Computed values

wurtzite gallium(III) nitride, Ptᵢ center, charge 0, atom: Ga with 2 N at 1.84 to 1.86 Å and 1 Pt at 2.20 Å, 2.2 Å from the defect
functional: r2SCAN ΔSCF
remark: such values missed their lab check, which had only other elements
Ga 2p core-level shift relative to the perfect crystal: 0.53 eV
initial-state Ga 2p binding-energy shift with respect to the pristine crystal: 0.91 eV
screening contribution to the Ga 2p binding-energy shift with respect to the pristine crystal: -0.38 eV